DFT results

- niobium tungsten molybdenum oxide Nb2WMoO8 [Cmmm]: r2SCAN volume 12 A^3/atom
- Rh3Al3Si [R-3m]: r2SCAN formation energy from the elements -0.8 eV per atom
- barium tin hafnium oxide BaSnHf2O6 [Fm-3m]: HSE06 volume 14 A^3/atom
- Rb-K-Hg-Bi compound Rb2KHg3Bi2 [R-3m]: r2SCAN calculated band gap Eg 0.0 eV
- titanium molybdenum silicide Ti4MoSi3 [Cmmm], at 2 GPa: r2SCAN distance from Si to its farthest first-shell neighbor 3.021 Å, relative change in volume ΔV/V0 -1.202 %
- FeRu2 [I4/mmm]: PBEsol+DMFT calculated band gap Eg 0.0 eV
- molybdenum diphosphide [Cmc21]: PBEsol+DMFT largest screened d-shell local moment in the paramagnetic phase 0.074 μB, largest instantaneous d-electron local moment 1.705 μB, quasi-particle mass in units of the bare band mass 1.083
- Al2InGaSe2S2 [P1]: rev-vdW-DF2 (remark: doubtful: it relaxed to a cell whose proportions differ from the given one's by over 8%) directionally averaged hole effective mass (harmonic mean) 0.393 m_0, energy difference ΔE with respect to the Cm arrangement having 0% dissimilar-atom pairs -4.280 meV/atom
- cesium lead telluride Cs2PbTe2 [Ibam], under biaxial strain of +2.4% in the (001) plane: HSE06 (remark: doubtful) directionally averaged hole effective mass (harmonic mean) 4.618 m_0
- molybdenum vanadium rhenium sulfide Mo2VReS8 [Imm2], (010) plane strained biaxially by +2.4%, remaining dimensions unchanged: r2SCAN+rVV10 (remark: doubtful: the gap is so narrow that the bands may be inverted) directionally averaged hole effective mass (harmonic mean) 0.748 m_0
- copper yttrium sulfide CuYS2 [P-4m2]: r2SCAN median energy of optical transitions 5.170 eV
- CsAgCdTe2 [I-4m2]: mBJ effective mass of electrons 0.26 m_0
- nickel oxide [Fm-3m], under biaxial strain of +0.8% in the (001) plane: HSEsol (remark: not the ground state) largest local spin magnetic moment μ_spin 1.732 μB; vs observed: unstrained NiO (Fm-3m): ordered moment 1.81 μB (single crystal, for Ni, spin moment gS, neutron diffraction)
- Mo-Ru compound MoRu12 [Im-3], at the lattice parameters of MoAl12: PBEsol+DMFT largest screened d-shell local moment in the paramagnetic phase 0.216 μB, largest instantaneous d-electron local moment 1.820 μB, quasi-particle mass in units of the bare band mass 1.283
- Ti-W compound Ti4W5 [P-3m1], under biaxial strain of +2% in the (10-10) plane: HSE03 volume 16 A^3/atom
- Fe4CoNi3 [P4mm]: MACE-MPA-0 (machine-learned potential) isotropic shear modulus μ (Hill approximation) 58.07 GPa, Young's modulus E in the Hill approximation 156.9 GPa, elastic tensor component C11 315.0 GPa, elastic tensor component C12 56.40 GPa, elastic tensor component C13 143.9 GPa, elastic tensor component C33 263.0 GPa
- beryllium cadmium mercury selenide Be6CdHgSe8 [F-43m], at the lattice parameters of Be6CdHgS8: r2SCAN-L strong-absorption edge at α = 10 × 10⁴ cm⁻¹ 3.446 eV, 589 nm reflectivity 22.73 %, n(589 nm) 2.822, optical constant k at λ = 589 nm 0.000, n(193 nm) 3.197, optical constant k at λ = 193 nm 2.384
- scandium indium nitride Sc4In3N7 [I4mm]: MN15-L calculated Eg (direct) 0.933 eV
- Fe3Ni [P2/m], -1% uniaxial strain along [100]: SevenNet-l3i5 (machine-learned potential) strain-induced change in total energy 0.963 meV/atom, uniaxial stress (tension positive) -2.762 GPa
- Ti3MoCoAl5 [P4mm]: N12 density of states N(E) averaged over approximately EF ± 0.2 eV 0.802 states/eV per atom
- zinc-blende cadmium sulfide, +3% strain along [110], no Poisson relaxation: PBEsol directionally averaged hole effective mass (harmonic mean) 0.280 m_0, strain-induced change in total energy 6.160 meV/atom, uniaxial stress (tension positive) 2.630 GPa; vs observed: unstrained CdS (wurtzite, P63mc): hole mass 0.8 m_e
- Ti3VC2P2 [P-3m1], +3.6% strain along [0001], no Poisson relaxation: PBEsol density of states N(E) averaged over approximately EF ± 0.4 eV 0.454 states/eV per atom, strain-induced change in total energy 17.04 meV/atom, uniaxial stress (tension positive) 12.28 GPa
- double perovskite Sr2TiMoO6 [Fm-3m]: HISS calculated band gap Eg 0.0 eV
- Au2B2S2TeSe [C2]: rev-vdW-DF2 formation energy from the elements 0.0 eV per atom